compound & space group & method & result & experiment \\
\hline
weberite-type Ho3TaO7 & - & r2SCAN meta-GGA & volume 13.1 Å³/atom & - \\
MnSe2 & Pnnm & r2SCAN+rVV10 & maximum local magnetic moment 4.27 Bohr magnetons; saturation magnetisation μ_0M_s 0.00 T; energy change from FM to the most stable non-FM ordering -40 meV per magnetic atom & MnSe2 (P-3m1): saturation moment per atom = 1.3 μB (monolayer, film, approximate, MBE-grown on GaSe-seeded GaAs); MnSe2 (pyrite, Pa-3): ordered moment = 5 μB (for Mn) \\